Within DFT (PBEsol), Zr replacing Sc in YSc₂N₃ [P3̄m1] (site fraction 1/8) is found to have a substitution energy of -0.54 eV.
Within r2SCAN meta-GGA, Zr replacing Fe (next to 8 Fe) in D03 Fe₃Ga [Fm3̄m] (site fraction 1/24) is found to have a substitution energy of 0.58 eV.
Within AM05, Ga replacing Mn in orthorhombic MnAl₆ (site fraction 1/4) (remark: doubtful: it includes the strain energy of another functional's geometry) is found to have a substitution energy of 2.43 eV.
Within r2SCAN meta-GGA, As replacing Ti in B2 TiRu (site fraction 1/16) is found to have a substitution energy of 0.91 eV.